{"formula": "ScGe2SbS5", "sg": "P3m1", "case": "ultrathin sheet, 1L", "xc": "rev-vdW-DF2", "remark": "doubtful", "ionization potential [eV]": 6.59}
{"formula": "2H-MoTe2", "sg": "P63/mmc", "case": "ultrathin sheet, 3 monolayers", "measured": "MoTe2 (P63/mmc): ionisation energy 4.9 eV ((0001) face, photoemission)", "xc": "DFT (PBEsol)", "ionization potential [eV]": 4.84}
{"formula": "(11-20) ordered Ga0.5Al0.5N surface", "sg": "P3m1", "case": "t_film = 6.3 Å", "xc": "DFT (PBE)", "ionization potential [eV]": 5.82}
{"formula": "(110) zincblende InBi surface", "case": "t_film = 4.8 Å", "xc": "DFT (PBE)", "ionization potential [eV]": 4.41}
{"formula": "GeBi2Se4", "sg": "R3m", "case": "ultrathin sheet, 1L", "xc": "r2SCAN meta-GGA", "remark": "doubtful", "ionization potential [eV]": 4.97}
{"formula": "(0001) corundum-type Ga2O3 surface", "case": "t_film = 6.7 Å", "xc": "PBE+D3", "ionization potential [eV]": 7.28}
{"formula": "(010) ordered In0.25Al0.75N surface", "sg": "Cm", "case": "t_film = 6.4 Å", "xc": "HSE06@PBE", "ionization potential [eV]": 6.44}
{"formula": "ordered GaSe0.5S0.5", "sg": "P3m1", "case": "ultrathin sheet, 3 monolayers", "xc": "HSE06@PBE", "remark": "doubtful", "ionization potential [eV]": 6.10}